Computed values

alpha-Al2O3 in R-3c, C on O's site next to La on Al's site, in its lowest form at each charge by HSE06 (remark: the supercell may bias an open shell's anisotropy; not checked against measurements) => strain derivative of the defect formation energy, dE_f/dε, for biaxial tension in the (001) plane, q = -1, EF at the VBM -863 meV/%, lowest slope of formation energy vs. tensile strain among defect orientations, uniaxial stress along [100], charge -1, Fermi level at the valence band maximum -327 meV/%, max. dE_f/dε over orientations (uniaxial stress ∥ [100], tensile ε > 0, q = -1, EF = E_VBM) -282 meV/%
alpha-quartz SiO2 in P3221, Ga on Si's site next to interstitial Na, in its lowest form at each charge by DD-r2SCAN (remark: the supercell may bias an open shell's anisotropy; not checked against measurements) => strain derivative of the defect formation energy, dE_f/dε, for biaxial tension in the (001) plane, q = +1, EF at the VBM -93 meV/%, lowest slope of formation energy vs. tensile strain among defect orientations, uniaxial stress along [100], charge +1, Fermi level at the valence band maximum -72 meV/%, max. dE_f/dε over orientations (uniaxial stress ∥ [100], tensile ε > 0, q = +1, EF = E_VBM) 10 meV/%
baddeleyite-type HfO2, defect pair of a C-for-O substitution and a La-for-Hf substitution, lowest-energy configuration for each charge state by r2SCAN (remark: the supercell may bias an open shell's anisotropy; not checked against measurements) => slope of the defect formation energy versus biaxial strain in the (001) plane (tensile positive) for charge state 0 -246 meV/%, strain derivative of the defect formation energy under uniaxial tension along [100], charge state 0 -65 meV/%
HfSiO4 in I41/amd, defect pair of a P-for-Si substitution and a Ti-for-Hf substitution, lowest-energy configuration for each charge state by DD-r2SCAN (remark: the supercell may bias an open shell's anisotropy; not checked against measurements) => strain derivative of the defect formation energy, dE_f/dε, for biaxial tension in the (001) plane, q = -1, EF at the VBM -80 meV/%, lowest slope of formation energy vs. tensile strain among defect orientations, uniaxial stress along [100], charge -1, Fermi level at the valence band maximum -45 meV/%, max. dE_f/dε over orientations (uniaxial stress ∥ [100], tensile ε > 0, q = -1, EF = E_VBM) -30 meV/%
c-In2O3, defect pair of a N-for-O substitution and a Zn-for-In substitution, lowest-energy configuration for each charge state by HSE06 (remark: not checked against measurements) => min. slope of formation energy vs. (001) biaxial tensile strain across orientational variants of the defect, q = +4, EF = VBM -210 meV/%, upper bound over defect orientations of the formation energy change per unit tensile biaxial strain in the (001) plane, charge +4, Fermi level at VBM -139 meV/%, lowest slope of formation energy vs. tensile strain among defect orientations, uniaxial stress along [110], charge +4, Fermi level at the valence band maximum -97 meV/%, max. dE_f/dε over orientations (uniaxial stress ∥ [110], tensile ε > 0, q = +4, EF = E_VBM) -20 meV/%
beta-Ga2O3 in C2/m, defect pair of a C-for-O substitution and a Fe-for-Ga substitution, lowest-energy configuration for each charge state by HSE06 (remark: the supercell may bias an open shell's anisotropy; not checked against measurements) => strain derivative of the defect formation energy, dE_f/dε, for biaxial tension in the (001) plane, q = -1, EF at the VBM -169 meV/%, strain coefficient of the formation energy for uniaxial stress along [100], tension positive, charge state q = -1, EF = VBM -42 meV/%